| Formula | System | Method | Remark | Integrated s spin density within the atom's PAW sphere [electrons] | Spin-up minus spin-down p occupancy of the atom's PAW sphere [electrons] | l = 2 spin population in the atom's PAW augmentation sphere [electrons] |
|---|---|---|---|---|---|---|
| a-InGaZnO4 model prepared by cooling at 3 K/ps | Ga atom (neighbours O at 1.82, 1.85 and 1.94 Å; nearest metal Zn at 2.84 Å; 1.83 Å from the defect) with the most spin in its sphere at an O vacancy holding one H (charge 0; as H on metal; the missing O was bonded to 1 In, 1 Ga and 2 Zn; nearest metals Ga at 1.8 Å, Zn at 2.1 Å, In at 2.4 Å, Zn at 2.5 Å and Ga at 3.5 Å) | HSE06 on r2SCAN geometries | a learned potential made the glass; it may ionize in a larger cell; this form is never the stable one in HSE06 | 0.085 | 0.099 | 0.014 |